Relaxed structures from a DFT study of an adatom of Co on free-standing monolayer 1T-HfS2

They can include metastable forms and reference structures, such as a clean host or a free molecule. Learned potentials proposed many of the starting structures, and made any amorphous part.

A slab (CoHf36S72, charge -1, net moment 2 μB), relaxed in r2SCAN+rVV10:
109
Lattice="21.7999 0 0 -10.8999 18.8793 0 0 0 19" pbc="T T F"
S 19.985 1.037 7.815
S 1.813 1.05 7.907
S 5.446 1.045 7.897
S 9.085 1.045 7.9
S 12.723 1.045 7.897
S 16.357 1.051 7.906
S 0.011 4.195 7.888
S 3.625 4.189 7.902
S 7.265 4.193 7.897
S 10.904 4.194 7.898
S 14.545 4.19 7.903
S 18.158 4.195 7.889
S -1.815 7.34 7.901
S 1.817 7.341 7.895
S 5.448 7.342 7.898
S 9.085 7.344 7.892
S 12.722 7.342 7.899
S 16.353 7.341 7.896
S -3.632 10.488 7.906
S 0.001 10.488 7.905
S 3.634 10.49 7.904
S 7.267 10.494 7.902
S 10.902 10.494 7.902
S 14.536 10.491 7.905
S -5.45 13.636 7.908
S -1.815 13.635 7.905
S 1.819 13.636 7.908
S 5.453 13.64 7.901
S 9.085 13.645 7.902
S 12.717 13.64 7.902
S -7.269 16.783 7.912
S -3.634 16.78 7.907
S 0.003 16.781 7.906
S 3.639 16.784 7.911
S 7.271 16.784 7.903
S 10.9 16.784 7.905
Hf 3.624 0.004 9.35
Hf 7.264 0.006 9.341
Hf 10.906 0.006 9.342
Hf 14.545 0.007 9.349
Hf 18.189 0.011 9.331
Hf 21.785 0.009 9.334
Hf 1.801 3.145 9.335
Hf 5.439 3.143 9.34
Hf 9.085 3.148 9.329
Hf 12.73 3.145 9.339
Hf 16.371 3.143 9.337
Hf 19.985 3.116 9.3
Hf -0.005 6.279 9.335
Hf 3.629 6.287 9.337
Hf 7.265 6.289 9.33
Hf 10.903 6.29 9.331
Hf 14.54 6.286 9.338
Hf 18.172 6.278 9.336
Hf -1.815 9.433 9.342
Hf 1.819 9.432 9.34
Hf 5.452 9.438 9.335
Hf 9.084 9.443 9.334
Hf 12.717 9.438 9.335
Hf 16.351 9.432 9.342
Hf -3.633 12.584 9.344
Hf 0.004 12.584 9.345
Hf 3.64 12.588 9.343
Hf 7.267 12.592 9.346
Hf 10.902 12.591 9.348
Hf 14.53 12.587 9.344
Hf -9.087 15.739 9.348
Hf -5.451 15.736 9.347
Hf -1.815 15.736 9.344
Hf 1.822 15.737 9.345
Hf 5.456 15.743 9.349
Hf 9.085 15.734 9.322
S 0.058 2.123 10.835
S 3.644 2.097 10.779
S 7.271 2.1 10.774
S 10.898 2.1 10.774
S 14.526 2.097 10.78
S 18.114 2.122 10.835
S -1.815 5.219 10.776
S 1.814 5.245 10.777
S 5.451 5.245 10.779
S 9.084 5.244 10.769
S 12.719 5.245 10.78
S 16.356 5.245 10.779
S -3.63 8.384 10.775
S 0 8.384 10.775
S 3.636 8.39 10.776
S 7.268 8.39 10.771
S 10.901 8.39 10.771
S 14.533 8.39 10.777
S -5.449 11.536 10.783
S -1.815 11.535 10.78
S 1.819 11.535 10.782
S 5.451 11.534 10.78
S 9.084 11.537 10.785
S 12.719 11.534 10.781
S -7.267 14.686 10.783
S -3.632 14.684 10.781
S 0.002 14.684 10.781
S 3.637 14.686 10.782
S 7.272 14.686 10.78
S 10.898 14.686 10.781
S -9.097 17.839 10.794
S -5.45 17.831 10.781
S -1.815 17.833 10.782
S 1.819 17.831 10.781
S 5.467 17.839 10.792
S 9.084 17.782 10.838
Co 19.985 1.07 11.185

A slab (CoHf36S72, charge -1, net moment 4 μB), relaxed in r2SCAN+rVV10:
109
Lattice="21.7999 0 0 -10.8999 18.8793 0 0 0 19" pbc="T T F"
S 1.812 1.047 7.808
S 5.448 1.05 7.805
S 9.084 1.049 7.807
S 12.719 1.05 7.804
S 16.358 1.048 7.807
S 19.982 1.047 7.798
S -0.004 4.192 7.805
S 3.637 4.197 7.786
S 7.266 4.197 7.805
S 10.902 4.196 7.801
S 14.531 4.199 7.792
S 18.172 4.19 7.801
S -1.816 7.338 7.812
S 1.816 7.339 7.805
S 5.451 7.341 7.806
S 9.084 7.342 7.803
S 12.718 7.34 7.806
S 16.35 7.339 7.805
S -3.632 10.489 7.807
S 0 10.489 7.804
S 3.634 10.489 7.806
S 7.268 10.49 7.8
S 10.9 10.491 7.803
S 14.534 10.489 7.802
S -5.449 13.637 7.809
S -1.816 13.635 7.811
S 1.817 13.637 7.81
S 5.452 13.637 7.804
S 9.085 13.631 7.792
S 12.714 13.637 7.804
S -7.27 16.785 7.811
S -3.634 16.781 7.805
S 0.002 16.782 7.809
S 3.637 16.784 7.806
S 7.27 16.79 7.805
S 10.898 16.79 7.8
Hf 3.641 0 9.25
Hf 7.268 0 9.245
Hf 10.901 0.001 9.244
Hf 14.529 0 9.248
Hf 9.084 3.149 9.24
Hf -1.814 3.165 9.226
Hf 1.86 3.172 9.203
Hf 16.31 3.173 9.203
Hf -3.633 6.299 9.249
Hf 0.003 6.3 9.25
Hf 7.269 6.295 9.246
Hf 10.902 6.296 9.246
Hf -5.448 9.441 9.244
Hf -1.816 9.44 9.248
Hf 1.817 9.441 9.245
Hf 5.452 9.439 9.239
Hf 9.086 9.441 9.246
Hf 12.719 9.441 9.239
Hf -7.265 12.588 9.244
Hf -3.633 12.586 9.25
Hf 0.001 12.586 9.25
Hf 3.634 12.588 9.244
Hf -9.078 15.731 9.249
Hf -5.449 15.733 9.249
Hf -1.817 15.734 9.25
Hf 1.818 15.734 9.249
Hf 5.448 15.731 9.248
Hf 9.086 15.685 9.202
Hf -10.883 18.874 9.227
Hf 7.254 18.873 9.227
Hf 5.464 3.146 9.253
Hf 12.705 3.146 9.252
Hf 3.639 6.306 9.253
Hf 14.531 6.309 9.254
Hf 7.26 12.576 9.252
Hf 10.912 12.577 9.252
S 3.629 2.105 10.678
S 7.271 2.099 10.692
S 10.9 2.098 10.687
S 14.543 2.105 10.681
S -1.814 5.232 10.697
S 1.821 5.238 10.677
S 5.452 5.246 10.689
S 9.086 5.245 10.682
S 12.72 5.246 10.689
S 16.35 5.238 10.677
S -3.631 8.39 10.692
S 0.002 8.39 10.689
S 3.636 8.395 10.692
S 7.267 8.394 10.683
S 10.904 8.394 10.687
S 14.536 8.396 10.69
S -5.449 11.539 10.687
S -1.815 11.538 10.687
S 1.821 11.539 10.686
S 5.45 11.538 10.686
S 9.086 11.54 10.688
S 12.721 11.538 10.688
S -7.267 14.688 10.692
S -3.632 14.686 10.689
S 0.004 14.686 10.692
S 3.638 14.686 10.687
S 7.278 14.689 10.681
S 10.894 14.688 10.678
S -9.092 17.84 10.697
S -5.45 17.834 10.687
S -1.814 17.834 10.687
S 1.82 17.834 10.686
S 5.463 17.839 10.696
S 9.086 17.769 10.75
S 0.058 2.132 10.758
S 18.115 2.132 10.752
Co 19.985 1.051 11.214

A slab (CoHf36S72, charge -1), relaxed in HSE06:
109
Lattice="21.8967 0 0 -10.9484 18.9631 0 0 0 19" pbc="T T F"
S 20.072 1.053 7.817
S 5.471 1.049 7.996
S 9.124 1.048 7.997
S 12.777 1.049 7.996
S 1.832 1.064 7.979
S 16.416 1.065 7.979
S 0.013 4.214 7.979
S 3.631 4.203 8.004
S 7.295 4.21 7.992
S 10.952 4.21 7.992
S 14.616 4.203 8.004
S 18.235 4.214 7.979
S -1.825 7.372 7.999
S 1.82 7.373 7.996
S 5.469 7.373 7.991
S 9.124 7.374 7.988
S 12.778 7.373 7.992
S 16.428 7.373 7.996
S -3.648 10.535 8.003
S -0.001 10.535 8.002
S 3.645 10.538 7.996
S 7.298 10.54 7.991
S 10.95 10.54 7.992
S 14.603 10.538 7.997
S -5.474 13.697 8.003
S -1.825 13.695 8.003
S 1.825 13.697 8.002
S 5.473 13.701 7.995
S 9.124 13.717 8.005
S 12.775 13.7 7.996
S 7.305 16.845 7.979
S 10.943 16.845 7.979
S -7.301 16.857 7.999
S -3.65 16.855 8.003
S 0.001 16.855 8.002
S 3.652 16.857 7.998
Hf 3.619 0.008 9.429
Hf 7.29 0.005 9.435
Hf 10.957 0.005 9.434
Hf 14.629 0.008 9.428
Hf 18.311 0.036 9.394
Hf 21.836 0.036 9.396
Hf 1.766 3.127 9.441
Hf 16.482 3.126 9.441
Hf 20.073 3.089 9.395
Hf 5.449 3.156 9.423
Hf 9.124 3.16 9.421
Hf 12.799 3.156 9.423
Hf -0.008 6.29 9.428
Hf 3.633 6.301 9.423
Hf 7.293 6.318 9.417
Hf 10.954 6.318 9.417
Hf 14.615 6.301 9.423
Hf 18.256 6.29 9.429
Hf -1.825 9.47 9.437
Hf 1.825 9.472 9.434
Hf 5.474 9.481 9.421
Hf 9.124 9.488 9.417
Hf 12.774 9.481 9.422
Hf 16.423 9.471 9.435
Hf -3.652 12.64 9.436
Hf 0.003 12.64 9.435
Hf 3.659 12.647 9.434
Hf 14.589 12.647 9.435
Hf 7.307 12.666 9.423
Hf 10.94 12.665 9.424
Hf -5.485 15.809 9.437
Hf -1.824 15.806 9.436
Hf 1.835 15.809 9.437
Hf 5.497 15.826 9.429
Hf 12.75 15.825 9.428
Hf 9.124 15.869 9.441
S -1.825 5.236 10.85
S 5.502 17.926 10.849
S 0.021 2.119 10.888
S 3.655 2.104 10.868
S 7.299 2.111 10.858
S 10.948 2.111 10.858
S 14.593 2.104 10.868
S 18.228 2.118 10.889
S 1.825 5.273 10.868
S 5.474 5.267 10.857
S 9.124 5.269 10.853
S 12.774 5.267 10.857
S 16.423 5.273 10.868
S -3.649 8.42 10.863
S 0 8.42 10.862
S 3.653 8.426 10.857
S 7.3 8.427 10.852
S 10.947 8.427 10.853
S 14.594 8.426 10.858
S -5.476 11.587 10.865
S -1.824 11.587 10.867
S 1.827 11.587 10.865
S 5.478 11.586 10.857
S 9.124 11.589 10.857
S 12.77 11.586 10.858
S -3.651 14.75 10.867
S 0.002 14.75 10.867
S 7.294 14.746 10.867
S 10.954 14.746 10.868
S -7.306 14.753 10.863
S 3.656 14.753 10.862
S -9.151 17.925 10.85
S -5.481 17.914 10.863
S -1.824 17.912 10.865
S 1.832 17.914 10.862
S 9.123 17.886 10.889
Co 20.073 1.054 11.183

A slab (CoHf36S72, charge -2, net moment 1 μB), relaxed in r2SCAN+rVV10:
109
Lattice="21.7999 0 0 -10.8999 18.8793 0 0 0 19" pbc="T T F"
S 19.984 1.049 7.827
S 5.449 1.045 7.987
S 9.085 1.044 7.995
S 12.721 1.045 7.989
S 1.825 1.061 7.981
S 16.344 1.061 7.982
S 0.015 4.196 7.981
S 3.617 4.186 8.003
S 7.265 4.192 7.99
S 10.905 4.192 7.99
S 14.552 4.186 8.004
S 18.154 4.196 7.981
S -1.815 7.341 7.998
S 1.813 7.342 7.988
S 5.446 7.342 7.99
S 9.085 7.342 7.978
S 12.723 7.342 7.991
S 16.356 7.342 7.988
S -3.63 10.488 8.001
S 0 10.488 8.002
S 3.63 10.491 7.995
S 7.266 10.494 7.991
S 10.903 10.494 7.99
S 14.539 10.491 7.995
S -5.448 13.637 8.001
S -1.815 13.635 7.997
S 1.818 13.637 8.002
S 5.449 13.64 7.989
S 12.72 13.639 7.988
S 9.085 13.656 8.004
S -7.267 16.782 7.998
S -3.633 16.781 8.001
S 0.003 16.781 8.001
S 3.637 16.783 7.999
S 7.275 16.77 7.982
S 10.895 16.769 7.982
Hf 3.607 0.008 9.433
Hf 7.26 0.008 9.438
Hf 10.91 0.008 9.439
Hf 14.563 0.01 9.434
Hf 18.217 0.028 9.391
Hf 21.755 0.027 9.394
Hf 5.426 3.144 9.427
Hf 9.085 3.148 9.425
Hf 12.744 3.145 9.427
Hf 19.985 3.092 9.392
Hf -0.006 6.265 9.434
Hf 3.619 6.272 9.427
Hf 7.263 6.29 9.419
Hf 10.906 6.291 9.42
Hf 14.55 6.272 9.427
Hf 18.174 6.264 9.434
Hf -1.815 9.428 9.439
Hf 1.821 9.429 9.438
Hf 5.452 9.44 9.425
Hf 9.085 9.446 9.42
Hf 12.718 9.44 9.425
Hf 16.349 9.429 9.439
Hf -3.635 12.584 9.439
Hf 0.006 12.584 9.44
Hf 3.646 12.591 9.439
Hf 7.278 12.611 9.428
Hf 10.891 12.61 9.428
Hf 14.525 12.59 9.439
Hf -5.458 15.739 9.439
Hf -1.815 15.738 9.439
Hf 1.829 15.739 9.439
Hf 5.473 15.756 9.435
Hf 12.697 15.753 9.433
Hf 1.764 3.116 9.454
Hf 16.405 3.116 9.457
Hf 9.085 15.794 9.456
S 0.032 2.116 10.907
S 3.643 2.092 10.879
S 7.27 2.103 10.867
S 10.9 2.103 10.867
S 14.527 2.093 10.881
S 18.137 2.116 10.909
S -1.816 5.218 10.869
S 5.451 5.244 10.873
S 9.085 5.246 10.861
S 12.718 5.245 10.874
S 1.817 5.254 10.88
S 16.353 5.255 10.881
S -3.631 8.385 10.872
S 0.001 8.385 10.872
S 3.64 8.39 10.867
S 7.269 8.39 10.861
S 10.9 8.39 10.861
S 14.53 8.39 10.867
S -5.45 11.537 10.88
S -1.815 11.536 10.875
S 1.82 11.537 10.88
S 5.455 11.534 10.867
S 9.085 11.538 10.874
S 12.715 11.534 10.867
S -7.27 14.688 10.872
S -3.634 14.685 10.875
S 0.003 14.685 10.875
S 3.64 14.688 10.873
S 7.259 14.68 10.881
S 10.911 14.68 10.881
S -9.104 17.844 10.87
S -5.454 17.833 10.872
S -1.815 17.833 10.88
S 1.824 17.834 10.872
S 5.474 17.844 10.869
S 9.085 17.795 10.909
Co 19.985 1.05 11.173

A slab (CoHf36S72, charge -2, net moment 3 μB), relaxed in r2SCAN+rVV10:
109
Lattice="21.7999 0 0 -10.8999 18.8793 0 0 0 19" pbc="T T F"
S 19.974 1.052 7.824
S 5.45 1.048 7.907
S 9.085 1.047 7.916
S 12.722 1.047 7.912
S 16.353 1.05 7.912
S 1.823 1.058 7.898
S 0 4.192 7.91
S 3.626 4.19 7.907
S 7.266 4.194 7.906
S 10.904 4.194 7.908
S 14.542 4.191 7.906
S 18.168 4.195 7.906
S -1.816 7.337 7.921
S 1.812 7.339 7.908
S 5.449 7.341 7.909
S 9.086 7.341 7.905
S 12.721 7.34 7.914
S 16.354 7.338 7.912
S -3.632 10.488 7.912
S -0.001 10.488 7.91
S 3.631 10.491 7.907
S 7.268 10.492 7.906
S 10.902 10.492 7.908
S 14.537 10.489 7.911
S -5.449 13.635 7.917
S -1.816 13.634 7.916
S 1.818 13.636 7.917
S 5.45 13.641 7.909
S 9.084 13.646 7.915
S 12.717 13.636 7.908
S -7.266 16.783 7.909
S -3.633 16.782 7.91
S 0.002 16.783 7.913
S 3.637 16.785 7.915
S 7.272 16.785 7.913
S 10.896 16.773 7.895
Hf 3.621 0.003 9.348
Hf 18.182 0.014 9.339
Hf 21.777 0.018 9.307
Hf 1.807 3.134 9.346
Hf 5.445 3.146 9.35
Hf 9.084 3.147 9.347
Hf 16.351 3.147 9.333
Hf 19.983 3.13 9.339
Hf 3.625 6.285 9.35
Hf 7.263 6.293 9.345
Hf 10.903 6.292 9.35
Hf 5.449 9.439 9.341
Hf 9.083 9.444 9.345
Hf 12.719 9.44 9.347
Hf -9.089 15.747 9.347
Hf 9.091 15.75 9.348
Hf 7.262 0.004 9.354
Hf 10.904 0.004 9.356
Hf 14.542 0.003 9.359
Hf 12.722 3.145 9.357
Hf -3.629 6.286 9.358
Hf -0.001 6.284 9.358
Hf 14.54 6.292 9.358
Hf -5.447 9.436 9.356
Hf -1.815 9.436 9.357
Hf 1.817 9.435 9.353
Hf -7.27 12.591 9.354
Hf -3.634 12.586 9.356
Hf 0.003 12.586 9.354
Hf 3.639 12.589 9.353
Hf 7.27 12.599 9.352
Hf 10.9 12.593 9.351
Hf -5.451 15.736 9.356
Hf -1.816 15.737 9.355
Hf 1.82 15.735 9.357
Hf 5.457 15.742 9.358
S 3.633 2.096 10.793
S 7.268 2.101 10.795
S 10.899 2.101 10.798
S 14.537 2.101 10.797
S -1.816 5.229 10.803
S 5.451 5.246 10.792
S 9.083 5.247 10.785
S 12.718 5.247 10.798
S 16.351 5.243 10.792
S 1.822 5.255 10.79
S -3.632 8.39 10.8
S 0.001 8.391 10.797
S 3.637 8.395 10.791
S 7.267 8.393 10.786
S 10.901 8.393 10.789
S 14.532 8.394 10.798
S -5.451 11.54 10.795
S -1.816 11.54 10.793
S 1.819 11.539 10.793
S 5.451 11.536 10.786
S 9.085 11.54 10.793
S 12.716 11.539 10.79
S -7.27 14.69 10.794
S -3.634 14.687 10.798
S 0.001 14.686 10.799
S 3.635 14.686 10.797
S 7.262 14.68 10.795
S 10.904 14.69 10.793
S -9.104 17.846 10.787
S -5.455 17.836 10.788
S -1.817 17.835 10.795
S 1.82 17.834 10.794
S 5.466 17.842 10.803
S 9.078 17.774 10.846
S 0.052 2.137 10.851
S 18.124 2.125 10.852
Co 20.003 1.043 11.176

A slab (CoHf36S72, charge +1, net moment 2 μB), relaxed in HSE06:
109
Lattice="21.8967 0 0 -10.9484 18.9631 0 0 0 19" pbc="T T F"
S 1.81 1.047 7.745
S 16.435 1.046 7.74
S 5.469 1.054 7.736
S 9.122 1.053 7.728
S 12.776 1.054 7.733
S -0.012 4.205 7.744
S 3.656 4.218 7.721
S 7.295 4.214 7.73
S 10.949 4.214 7.728
S 14.588 4.218 7.716
S 18.259 4.205 7.74
S -1.825 7.366 7.739
S 1.823 7.37 7.737
S 5.472 7.372 7.732
S 9.122 7.374 7.732
S 12.772 7.372 7.728
S 16.423 7.37 7.733
S -3.648 10.533 7.729
S -0.002 10.533 7.73
S 3.649 10.534 7.731
S 7.299 10.536 7.732
S 10.945 10.536 7.73
S 14.597 10.535 7.728
S -5.476 13.697 7.729
S -1.825 13.695 7.728
S 1.825 13.697 7.73
S 5.476 13.697 7.737
S 9.122 13.686 7.721
S 12.769 13.698 7.736
S -7.307 16.86 7.74
S -3.653 16.855 7.729
S 0.001 16.854 7.729
S 3.656 16.859 7.739
S 7.3 16.869 7.743
S 10.945 16.87 7.744
S 20.072 1.053 7.774
Hf 1.879 3.192 9.118
Hf 16.366 3.192 9.112
Hf 9.122 15.738 9.118
Hf -1.826 3.185 9.169
Hf 5.496 3.157 9.175
Hf 9.123 3.161 9.158
Hf 12.749 3.157 9.172
Hf -3.656 6.335 9.17
Hf 0.004 6.335 9.174
Hf 3.657 6.342 9.177
Hf 7.302 6.322 9.169
Hf 10.944 6.323 9.167
Hf 14.588 6.342 9.172
Hf -5.473 9.488 9.158
Hf -1.826 9.486 9.163
Hf 1.821 9.488 9.161
Hf 5.474 9.48 9.161
Hf 9.123 9.476 9.169
Hf 12.771 9.48 9.158
Hf -7.292 12.64 9.159
Hf -3.648 12.643 9.161
Hf -0.004 12.643 9.162
Hf 3.641 12.64 9.161
Hf 7.283 12.623 9.177
Hf 10.962 12.623 9.175
Hf -9.115 15.79 9.173
Hf -5.471 15.799 9.163
Hf -1.826 15.799 9.161
Hf 1.819 15.799 9.163
Hf 5.463 15.79 9.174
Hf -10.928 18.95 9.171
Hf 7.276 18.949 9.168
Hf -7.285 18.96 9.174
Hf -3.645 18.957 9.159
Hf -0.006 18.957 9.158
Hf 3.633 18.96 9.17
S 3.643 2.117 10.591
S 7.303 2.103 10.599
S 10.944 2.104 10.597
S 14.603 2.118 10.587
S -1.827 5.262 10.612
S 1.83 5.257 10.592
S 5.474 5.267 10.599
S 9.123 5.264 10.597
S 12.772 5.267 10.595
S 16.415 5.256 10.587
S -3.652 8.427 10.599
S -0.001 8.428 10.601
S 3.648 8.432 10.602
S 7.296 8.428 10.599
S 10.95 8.428 10.597
S 14.598 8.432 10.598
S -5.475 11.588 10.594
S -1.826 11.588 10.596
S 1.823 11.589 10.597
S 5.469 11.586 10.602
S 9.123 11.587 10.599
S 12.777 11.585 10.599
S -7.3 14.747 10.6
S -3.65 14.748 10.596
S -0.001 14.749 10.596
S 3.648 14.748 10.601
S 7.31 14.748 10.592
S 10.936 14.747 10.591
S -9.129 17.911 10.614
S -5.474 17.909 10.6
S -1.825 17.909 10.594
S 1.823 17.91 10.599
S 5.476 17.912 10.612
S 0.051 2.137 10.66
S 18.192 2.137 10.658
S 9.121 17.849 10.66
Co 20.069 1.054 11.284

A slab (CoHf36S72, net moment 1 μB), relaxed in HSE06:
109
Lattice="21.8967 0 0 -10.9484 18.9631 0 0 0 19" pbc="T T F"
S 1.813 1.05 7.817
S 5.467 1.054 7.807
S 9.121 1.052 7.794
S 12.772 1.052 7.789
S 16.412 1.054 7.774
S 20.085 1.061 7.776
S -0.009 4.205 7.817
S 3.649 4.214 7.799
S 7.294 4.212 7.797
S 10.951 4.211 7.788
S 14.606 4.207 7.79
S 18.264 4.201 7.811
S -1.823 7.365 7.811
S 1.822 7.368 7.807
S 5.47 7.371 7.797
S 9.122 7.374 7.788
S 12.777 7.372 7.786
S 16.433 7.368 7.794
S -3.647 10.532 7.797
S -0.002 10.531 7.799
S 3.647 10.534 7.794
S 7.298 10.538 7.788
S 10.948 10.54 7.786
S 14.603 10.538 7.787
S -5.475 13.699 7.797
S -1.826 13.695 7.796
S 1.822 13.695 7.794
S 5.472 13.695 7.789
S 9.122 13.705 7.79
S 12.773 13.707 7.794
S 7.294 16.847 7.774
S -7.306 16.863 7.81
S -3.654 16.856 7.798
S -0.002 16.854 7.794
S 3.648 16.855 7.789
S 10.945 16.877 7.811
Hf 10.953 -0.001 9.224
Hf 14.607 -0.001 9.216
Hf 18.254 0.004 9.206
Hf 16.425 3.136 9.209
Hf 1.855 3.178 9.2
Hf 5.49 3.156 9.244
Hf 9.132 3.162 9.222
Hf 12.778 3.158 9.222
Hf -0.002 6.322 9.247
Hf 3.654 6.336 9.244
Hf 7.306 6.325 9.228
Hf 10.957 6.324 9.217
Hf 14.608 6.311 9.226
Hf 18.241 6.312 9.245
Hf -1.83 9.478 9.234
Hf 1.823 9.486 9.229
Hf 5.48 9.487 9.222
Hf 9.131 9.487 9.217
Hf 12.774 9.482 9.212
Hf 16.418 9.477 9.227
Hf -3.653 12.64 9.229
Hf -0.002 12.642 9.228
Hf 3.651 12.647 9.224
Hf 7.299 12.648 9.222
Hf 14.592 12.64 9.227
Hf 10.945 12.656 9.226
Hf -5.479 15.8 9.234
Hf -1.826 15.801 9.228
Hf 1.826 15.803 9.227
Hf 5.478 15.811 9.216
Hf 9.103 15.817 9.209
Hf 12.762 15.801 9.244
Hf -7.299 18.961 9.247
Hf -3.646 18.959 9.229
Hf 21.886 0.005 9.254
Hf 20.071 3.149 9.254
S 0.051 2.136 10.736
S 3.649 2.117 10.668
S 7.307 2.106 10.666
S 10.951 2.107 10.657
S 14.599 2.102 10.657
S 18.192 2.151 10.73
S -1.824 5.26 10.684
S 1.833 5.262 10.668
S 5.479 5.27 10.665
S 9.129 5.268 10.655
S 12.773 5.265 10.654
S 16.413 5.271 10.66
S -3.652 8.428 10.667
S 0.001 8.43 10.67
S 3.653 8.435 10.666
S 7.302 8.432 10.655
S 10.95 8.429 10.651
S 14.594 8.43 10.653
S -5.476 11.587 10.659
S -1.826 11.589 10.663
S 1.826 11.59 10.661
S 5.475 11.59 10.657
S 9.121 11.59 10.654
S 12.773 11.584 10.653
S -7.3 14.747 10.666
S -3.65 14.748 10.663
S 0 14.749 10.661
S 10.946 14.739 10.66
S 3.653 14.752 10.655
S 7.296 14.753 10.656
S 9.134 17.84 10.729
S -9.13 17.914 10.684
S -5.472 17.91 10.67
S -1.823 17.91 10.661
S 1.829 17.911 10.655
S 5.486 17.916 10.661
Co 20.048 1.041 11.226

A slab (CoHf36S72, charge -1, net moment 4 μB), relaxed in HSE06:
109
Lattice="21.8967 0 0 -10.9484 18.9631 0 0 0 19" pbc="T T F"
S 3.65 4.214 7.741
S 14.595 4.216 7.748
S 9.124 13.692 7.745
S 1.815 1.049 7.775
S 16.436 1.049 7.771
S 5.467 1.052 7.764
S 9.123 1.052 7.76
S 12.777 1.053 7.76
S 20.068 1.052 7.781
S -0.009 4.208 7.777
S 7.296 4.214 7.759
S 10.95 4.213 7.753
S 18.258 4.204 7.767
S -1.825 7.367 7.774
S 1.82 7.369 7.764
S 5.473 7.372 7.759
S 9.123 7.374 7.755
S 12.775 7.372 7.756
S 16.425 7.369 7.763
S -3.649 10.533 7.767
S -0.003 10.532 7.763
S 3.648 10.535 7.761
S 7.299 10.536 7.753
S 10.947 10.537 7.757
S 14.599 10.535 7.756
S -5.475 13.697 7.766
S -1.826 13.695 7.767
S 1.824 13.697 7.765
S 5.475 13.7 7.76
S 12.77 13.7 7.762
S -7.306 16.859 7.775
S -3.653 16.855 7.762
S 0.001 16.855 7.765
S 3.655 16.859 7.764
S 7.302 16.869 7.772
S 10.945 16.869 7.765
Hf 3.65 -0.002 9.211
Hf 7.296 0 9.197
Hf 10.951 0.001 9.194
Hf 14.6 0.002 9.203
Hf -1.822 3.172 9.207
Hf 1.862 3.181 9.164
Hf 5.483 3.158 9.204
Hf 9.123 3.161 9.188
Hf 12.765 3.16 9.2
Hf 16.385 3.186 9.161
Hf -3.651 6.319 9.209
Hf -0.001 6.322 9.211
Hf 3.652 6.328 9.204
Hf 7.301 6.321 9.192
Hf 10.952 6.323 9.191
Hf 14.597 6.334 9.203
Hf -1.829 9.478 9.205
Hf 1.824 9.479 9.197
Hf 5.475 9.48 9.188
Hf 9.128 9.483 9.191
Hf 12.775 9.483 9.188
Hf 16.422 9.479 9.199
Hf -3.654 12.64 9.203
Hf -0.001 12.64 9.201
Hf 3.652 12.643 9.194
Hf 7.295 12.635 9.2
Hf 10.959 12.634 9.202
Hf 14.595 12.642 9.198
Hf -9.125 15.802 9.209
Hf -5.479 15.801 9.205
Hf -1.827 15.803 9.201
Hf 1.828 15.805 9.2
Hf 5.476 15.803 9.203
Hf 9.128 15.758 9.16
Hf -10.937 18.959 9.206
Hf 7.292 18.958 9.205
S 3.649 2.114 10.63
S 7.303 2.107 10.639
S 10.947 2.106 10.631
S 14.603 2.114 10.633
S 1.831 5.263 10.631
S 5.477 5.268 10.634
S 9.125 5.267 10.625
S 12.774 5.268 10.634
S 16.419 5.262 10.633
S -3.649 8.427 10.645
S 0.003 8.429 10.639
S 3.652 8.431 10.638
S 7.299 8.429 10.624
S 10.951 8.429 10.63
S 14.599 8.431 10.637
S -5.474 11.589 10.635
S -1.824 11.589 10.637
S 1.828 11.589 10.632
S 5.474 11.587 10.631
S 9.125 11.588 10.633
S 12.777 11.587 10.637
S -7.299 14.749 10.645
S -3.648 14.749 10.636
S 3.652 14.748 10.634
S 7.308 14.749 10.631
S 10.943 14.748 10.63
S 0.002 14.75 10.637
S -5.472 17.911 10.64
S -1.823 17.912 10.632
S 1.826 17.911 10.635
S 0.067 2.144 10.723
S 18.187 2.144 10.71
S -1.822 5.26 10.661
S 9.127 17.837 10.711
S -9.128 17.914 10.66
S 5.482 17.913 10.656
Co 20.073 1.053 11.259
